Si46N32C26H28 model of a-SiCN:H at 21 at% H, reaction Si-N + H2O → Si-OH + H-N of one molecule with one Si-N bond, at a typical 1.79 Å bond making Si–N–Si angles of 115° and 124°, target Si bonded to 4 N, leaving N to 3 Si | transition-state theory on r²SCAN+rVV10 (remark: not checked against measurements; the glass is a bond-switching model; other bonds change too; this glass's gap and easiest reactions may be those of defects; includes the molecule's move from another atom, where it may react more easily; no tunnelling or back reaction) | log10 of the rate constant in s⁻¹ (once the molecule is beside the bond, 400 °C): 2.9 | log10 of the rate constant in s⁻¹ (once the molecule is beside the bond, 900 °C): 7.4
4H-SiC (P63mc), interstitial La (La_{i}), ground-state configuration along the migration path | r2SCAN (remark: not checked against measurements) | relaxation volume (charge +3, Fermi level at the valence band top): 27.0 Å³ | relaxation volume (charge +3, Fermi level at the conduction band bottom): 28.1 Å³
the gas-phase dissociative ionization e⁻ + TeOBr2 → TeOBr + Br⁺ + 2 e⁻ | CCSD(T)//ωB97X-D3(BJ) (remark: not checked against measurements) | thermochemical threshold energy at 0 K: 13.74 eV
Ir (Fm-3m), Mg_Ir at the (111) intrinsic stacking fault | r2SCAN (remark: not checked against measurements) | segregation energy (on the site nearest the fault plane, negative if bound): -0.377 eV
amorphous In-Ga-Zn oxide (In:Ga:Zn = 1:3:6), O atom (bonded to 2 Ga and 1 Zn; 3.90 Å from the defect) at interstitial H (charge +1; as a hydroxyl; nearest metals Ga at 2.4 Å, Zn at 2.4 Å, Zn at 2.6 Å, Ga at 3.2 Å and Zn at 3.4 Å) | r2SCAN (remark: such values missed their lab check; a learned potential made the glass) | quadrupole coupling C_Q of ¹⁷O: 5.70 MHz | field-gradient asymmetry η: 0.77
amorphous Si2N2O surface terminated with 1.7 NH2, 3.4 OH and 3.4 NH groups per nm², reaction SiCl4 → SiCl3* + Cl*, 1.18 nm² surface unit cell, gas-phase pressure of 10 Pa | transition-state theory on ωB97M-V//r²SCAN+rVV10 (remark: r2SCAN+rVV10 missed its lab check on sticking probabilities; its edge-sharing tetrahedra may be unusually reactive; one patch of a glass that a learned potential made; the slab has a lower form; with estimated vibrations) | log10 of the rate constant of the reaction from the adsorbed state in s⁻¹ (250 °C): 4.4
gas-phase reaction Ta(tBu)F4 → TaHF4 + Me2C=CH2 | PBE0-D3(BJ) (remark: not checked against measurements) | reaction enthalpy at 298 K: 122.8 kJ/mol | reaction entropy at 298 K and 1 bar: 167 J/(mol K)
Nb single atom + V_S(top) + V_S(bottom), same column, in free-standing 1H-WS2 monolayer, at its adsorption site | r²SCAN+rVV10 | Bader charge of Nb: 0.89 e | Hirshfeld moment of Nb: 0.74 μB | net spin moment: 1 μB | shortest Nb-W distance: 2.60 Å
crystalline Si3Ge (P-4m2) with 3.8×10²⁰ cm⁻³ of B impurities at 3.12% Ge-site occupancy, ordered alloy, neutral dopants in a periodic supercell, undoped r2SCAN lattice parameters, without SOC | HSE06 on r²SCAN geometries (remark: not checked against measurements) | Fermi level below the valence band edge (undoped host with as many holes in rigid bands): 0.180 eV | density of states at the Fermi level (undoped host with as many holes in rigid bands): 3.4e+21 per eV per cm³
Si(100)-(2×1), with one F on each dimer atom, etch step F2(g) → F (on a further Si and a further Si) + F (on a further Si), with the surface's Si-Si parted (the first reaction of F2 near the Si-O back bond of (*O)2(*SiF)SiF; O inserted in two of its back bonds), 1.18 nm² cell | RPBE//r²SCAN+rVV10 (remark: r2SCAN+rVV10 missed its lab check on barriers; another bond may react more easily; the saddle may be that of another motion) | activation barrier (from the adsorbed state): 0.09 eV | transition-state energy (relative to the separated reactants): 0.21 eV | reverse barrier: 5.08 eV | overall barrier (largest rise from any state to a later one): 0.21 eV
fcc copper (111) junction containing 12 fluorine atoms per square nanometre at the interface, layers listed bottom to top, parallel close-packed rows, the two electrodes aligned | PBEsol + Landauer transport (remark: the same calculation in r2SCAN missed its lab check on sharp joins of pure metals; an idealized interface) | specific resistance: 5.75 fΩ m² | mean electron reflection probability: 86.5 % | Landauer conductance per area: 0.1505 ×10¹⁵ S/m²
RuH(PF2)(ads) → Ru(PF2)(ads) + H(ads) on the Ru(0001) surface | harmonic transition-state theory on RPBE//rev-vdW-DF2 | log10 of the forward rate constant in s⁻¹ (200 °C): 11.9 | log10 of the forward rate constant in s⁻¹ (300 °C): 12.1 | log10 of the forward rate constant in s⁻¹ (400 °C): 12.2 | log10 of the backward rate constant in s⁻¹ (300 °C, per site at unit coverages): 12.4
bare (110)-oriented molybdenum surface, C atom (bonded to 2 H and 2 C; C-C 1.52 Å) of intact adsorbed BuNH2, 0.89 nm⁻² coverage | RPBE ΔSCF on r²SCAN+rVV10 geometries (remark: not checked against measurements; the hole is probably overscreened in this small cell) | core-level C 1s binding-energy shift (relative to C bonded to 2 H and 2 C in gaseous BuNH2, 1.52 and 1.52 Å from its heavy neighbours, after adding the adsorbate-free surface's work function): -0.91 eV
the reaction SiH3SiH2* → SiH3* + SiH2* on Si-terminated hexagonal MoSi2(10-11) | rev-vdW-DF2 (remark: not checked against measurements; a bond is so stretched that an adsorbate may be little more than its pieces) | reaction energy (each species adsorbed separately): -0.61 eV
SiO2(101) surface (α-cristobalite) bearing 4.9 OH/nm² as single silanols, reaction O-SiMe2(NMe2)* + H2O → O-SiMe(NMe2)(OH)* + CH4 (co-reactant's ligand exchange; following O-H* + SiMe2(NMe2)2 → O-SiMe2(NMe2)* + HNMe2; the grafted Si is bonded to one O of the surface), surface supercell of 1.63 nm² | RPBE//r²SCAN+rVV10 (remark: r2SCAN+rVV10 missed its lab check on barriers; a higher saddle may lie on the way) | activation barrier (from the adsorbed state): 2.40 eV | transition-state energy (relative to the separated reactants): 2.04 eV | reverse barrier (from the adsorbed products): 3.17 eV
gaseous WClBr3, name: tribromochlorotungsten | B2GP-PLYP-D3(BJ)//ωB97X-D3(BJ) (remark: not checked against measurements) | vertical ionization energy: 7.81 eV | adiabatic ionization energy: 7.68 eV | vertical electron affinity: 1.59 eV | adiabatic electron affinity: 2.16 eV | anion vertical detachment energy: 2.69 eV
β-Ga2O3 (C2/m), Ni on Ga's site, octahedral Ga site, charge -1, 2 unpaired electrons, no free-carrier scattering, 1e20 defects/cm³ | HSE06 (partly with r²SCAN force constants) + T-matrix and Boltzmann transport (remark: the same calculation in r2SCAN missed its lab check on dopants that give free carriers; the defect's scattering is probably a little low; leaves out scattering by the defect's spin or reorientation; the longest shear waves are probably too slow) | mean phonon-defect scattering rate from the force-constant change alone (1 THz): 0.040 ns⁻¹
β-Si3N4(0001) with 6.0 NH2/nm² and 6.0 NH/nm², band of the wag of NH2 bonded to N (mixed with the N-N stretch of NH2 bonded to N; one mode per cell) at the reacting site after the step N-MoF5* + N2H4 → N-MoF4(NHNH2)* + HF (earlier: MoF6 binds at N-H and loses F as HF; one surface proton had also moved), simulation cell of 1.5 nm² | PBEsol (remark: not checked against measurements; the product may have lower forms) | infrared intensity (per cell, field normal to the surface): 96 km/mol
freestanding (101)-oriented tetragonal Hf0.5Zr0.5O2 (P42/nmc) thin film with a thickness of 8 cation layers, indices based on a 3.6 × 3.6 × 5.2 Å unit cell, alternating Hf/Zr layers, 4 substitution(s) of 2 F for one O per 45 Å² on each side | r²SCAN+rVV10 (remark: not checked against measurements; the film left that phase as it relaxed, and what it became depends on the search) | spacing between cation layers 1 and 2 (counted from the face with the higher vacuum level): 3.200 Å | spacing between cation layers 2 and 3 (counted from the face with the higher vacuum level): 2.969 Å | spacing between cation layers 3 and 4 (counted from the face with the higher vacuum level): 2.983 Å | spacing between cation layers 4 and 5 (counted from the face with the higher vacuum level): 2.989 Å | spacing between cation layers 5 and 6 (counted from the face with the higher vacuum level): 2.988 Å | spacing between cation layers 6 and 7 (counted from the face with the higher vacuum level): 2.967 Å
OH-covered Cu2O(100) (5.6 bridging OH per nm²), a model for native Cu oxide, reaction O-H* + MoF6 → O-MoF5* + HF, 1.43 nm² surface unit cell, gas-phase pressure of 10 Pa | transition-state theory on HSE06-D3(BJ)//r²SCAN+rVV10 (remark: r2SCAN+rVV10 missed its lab check on sticking probabilities; a spin crossing wasn't calculated; a structure isn't fully relaxed; an electron probably moves on adsorption; its electronic state is in doubt; the adsorbed molecule is an ion) | log10 of the net rate per site in s⁻¹, ignoring competing reactions (150 °C): 4.1 | log10 of the net rate per site in s⁻¹, ignoring competing reactions (250 °C): 4.2 | log10 of the net rate per site in s⁻¹, ignoring competing reactions (350 °C): 4.2 | log10 of the net rate per site in s⁻¹, ignoring competing reactions (450 °C): 4.1
the reaction Rh(cod)(Cp)* + O* → Rh(cyclo[CH2CH2CHCHCH2CHCHCH])(Cp)* + OH* on Rh(211), cod: 1,5-cyclooctadiene | RPBE//rev-vdW-DF2 | activation barrier from the separately adsorbed reactants: 1.34 eV
Al0.83Sc0.17N, layered hexagonal, buckling suppressed by constraint, La dopant on 12.5% of cation sites, zero stress, one Al34Sc8La6N48 special quasirandom structure (SQS) | r²SCAN+rVV10 (remark: not checked against measurements) | energy relative to the wurtzite phase: 196.3 meV per formula unit
O2 substituting for S in freestanding monolayer 2H-MoS2 | HSE06 | most stable charge with Fermi level in mid gap: 0.00 e | only stable charge: 0.00 e
gas-phase reaction SiMe3(NEt2) → SiHMe3 + EtN=CHMe | transition-state theory on CCSD(T)//PBE0-D3(BJ) (remark: not checked against measurements) | log10 of the high-pressure rate constant in s⁻¹ (200 °C): -24.6 | log10 of the high-pressure rate constant in s⁻¹ (300 °C): -18.0 | log10 of the high-pressure rate constant in s⁻¹ (400 °C): -13.4
a free-standing (111) film of 2 cation layers cut from monoclinic (P21/c) HfO2, with 4 × (O replaced by 2 F) on each face per 49 Å² cell | r²SCAN+rVV10 (remark: not checked against measurements; it may have no barrier to the lower form; only metastable; the k-mesh can miss a band edge) | electron affinity (from the bulk band edge, mean of both faces): 5.59 eV
amorphous InGaZnO4 with a low mass density of 5.53 g cm⁻³, O atom (bonded to 3 In and 1 Zn; 3.44 Å from the defect) at an O vacancy holding one H (charge -1; as H on metal; the missing O was bonded to 1 Ga and 2 Zn; nearest metals Ga at 1.8 Å, Zn at 2.1 Å, Zn at 2.6 Å, In at 2.9 Å and Ga at 3.1 Å) | r2SCAN (remark: such values missed their lab check; a learned potential made the glass; the structure isn't a minimum in HSE06; it may ionize in a larger cell; metals trap two of the electrons, and in HSE06 such forms are almost never as stable as charge +1; includes a lasting rearrangement of the glass) | quadrupole coupling C_Q of ¹⁷O: 1.85 MHz | field-gradient asymmetry η: 0.84
bcc Mo(110) / C11b Re2Al(103) junction, lowest layer listed first, 6 and 2 surface cells matched, strain within 2.8%, close-packed rows parallel | r2SCAN (remark: this method missed its lab check; an idealized interface; it has moments that may be an artifact) | work of adhesion (between the lower Mo and the upper Re2Al): 5.94 J/m²
WC (P-6m2), freestanding [0001]-oriented nanowire, 0.87 nm in diameter,, 16-atom W8C8 repeat unit | r2SCAN (remark: magnetic here, unlike the bulk, perhaps spuriously) | mean change in bond length on relaxing from the ideal cut: -2.7 % | largest distance between nuclei across the wire: 8.1 Å
W (110), bare, reaction Mo(CO)6 → Mo(CO)5* + CO*, supercell area of 1.13 nm² | rev-vdW-DF2//r²SCAN+rVV10 (remark: r2SCAN+rVV10 missed its lab check on barriers; from a constrained structure, not a true saddle) | transition-state energy (relative to the separated reactants): -4.84 eV
zb-GaN:Ca,Hf with Ca on 4.17% and Hf on 4.17% of cation sites, zero stress, one Ga44Ca2Hf2N48 special quasirandom structure (SQS) | LDA (remark: not checked against measurements) | energy relative to the wurtzite phase: 30.1 meV per formula unit
silicon nitride wet-etch step in which water, aided by H3PO4, cleaves the Si-N bond of the model cluster Si(NHSiH3)2(NH2)-NH2 in aqueous solution, extra explicit waters: 3, etchant: 1 M, mechanism: associative | ωB97M-V/SMD//B3LYP-D4 (remark: this method missed its lab check) | electronic energy of the third intermediate relative to the separated reactants (adduct): -116.5 kJ/mol | electronic energy of the fourth transition state relative to the separated reactants (H transfer): -96.5 kJ/mol | electronic energy of the fourth intermediate relative to the separated reactants (adduct): -122.8 kJ/mol | electronic energy of the fifth transition state relative to the separated reactants (Si-O breaks): -88.2 kJ/mol | electronic energy of the fifth intermediate relative to the separated reactants (adduct): -128.8 kJ/mol | electronic energy of the sixth transition state relative to the separated reactants (Si-N breaks): -104.2 kJ/mol
gas-phase dissociative ionization e⁻ + 1-C6H12 → CH2CHCH2CH2CH2 + CH3⁺ + 2 e⁻, parent molecule: 1-hexene | r²SCAN-D4//ωB97X-D3(BJ) | thermochemical threshold energy at 0 K: 13.54 eV